DFT results

At the r2SCAN with HSE06's shift level, a-In-Mg-O (cation ratio In:Mg = 92:8) (remark: a learned potential made the glass) shows a refractive index at 633 nm of 2.129. At the r2SCAN with HSE06's shift level, a-Si0.674N0.326:H (5 at.% H, density 2.608 g/cm³) (remark: a learned potential made the glass; this method failed a lab check: refractive index) shows a refractive index at 633 nm of 3.233.